Computed values

When KBaSb in No. 194 is calculated with the learned potential PET-MAD, the height above the crystal of the lowest other structure found, in a learned potential at its own relaxed structures is 40 meV per atom.

When Cr6GaGe in Pm-3 is calculated with DFT (r2SCAN), the density is 7.20 g/cm³, the cohesive energy is 3.43 eV/atom and the states at Fermi level is 0.48 per eV per atom.